Simulation summary

Within MACE-MPA-0 (machine-learned potential), Ta5MoCo4 [P4/mmm] (remark: without LO-TO splitting) is found to have an ω_max(Γ) of 198 cm⁻¹.

orthorhombic PdPtSi2 [Pmc21] was studied in HISS (remark: without LO-TO splitting), where its ω_max(Γ) equals 412 cm⁻¹.